## orthorhombic SnPbCa₂Sr₄O₂ (Cmmm, No. 65)
r2SCAN+rVV10 results
magnetic moment per atom: 0.00 Bohr magnetons per atom